{"compound": "L12 Cu3Au", "space_group": "Pm-3m", "method": "HSE06", "remark": "not checked against measurements", "product ρλ of resistivity and mean free path (constant mean free path) [×10⁻¹⁶ Ω m²]": 9.49}
{"compound": "a-InGaZnO (In:Ga:Zn = 1:3:2)", "system": "In atom (neighbours O at 2.09, 2.10, 2.22, 2.42 and 2.47 Å; nearest metal Zn at 3.14 Å; 2.26 Å from the defect) with the most spin in its sphere at an O vacancy (charge +1; the missing O was bonded to 1 In, 1 Ga and 1 Zn; nearest metals In at 2.3 Å, Zn at 2.3 Å, Ga at 2.6 Å, Zn at 3.2 Å and Ga at 3.6 Å)", "method": "r2SCAN", "remark": "a learned potential made the glass; it may ionize in a larger cell; this form is never the stable one in HSE06", "net s spin on the atom (in its PAW sphere) [electrons]": 0.073, "net p spin on the atom (in its PAW sphere) [electrons]": 0.048, "net d spin on the atom (in its PAW sphere) [electrons]": 0.013}
{"compound": "interstitial H in amorphous InGaZnO4", "system": "mean over 3 sites with 1 Ga + 1 Zn around the site", "method": "HSE06", "remark": "a learned potential made the glass; not checked against measurements; in r2SCAN it would probably ionise first at some sites; a larger cell would probably lower r2SCAN's barrier at most sites", "lowest single-hop barrier (charge -1, from H on metal to a hydroxyl) [eV]": 1.49}
{"compound": "Ti-substituted Hf0.5Zr0.5O2 (monoclinic, P21/c) with a Ti cation fraction of 3.12%", "system": "0 GPa, Zr16Hf15TiO64 quasirandom supercell, single configuration", "method": "r2SCAN+rVV10", "remark": "not checked against measurements", "Hill bulk modulus [GPa]": 179, "Hill shear modulus [GPa]": 97}